DFT results

At the DFT-r2SCAN level, Rh$_2$InSi$_2$ [I4/mmm, #139] shows a n(Rh 4d) per atom summed over filled states of 8.4, a normalized first moment of the occupied Rh 4d projected density of states about E$_F$ of -3.69 eV, a n(In 5s) per atom summed over filled states of 1.2, a normalized first moment of the occupied In 5s projected density of states about E$_F$ of -6.15 eV, a n(In 5p) per atom summed over filled states of 2.1 and a normalized first moment of the occupied In 5p projected density of states about E$_F$ of -3.43 eV. According to DFT-r2SCAN, BaAg$_2$In$_9$ [P6/mmm, #191] has a L* (CIELAB colour) of 92, a CIE a* of -1, a color parameter b* of 1 and a chroma C* of 1.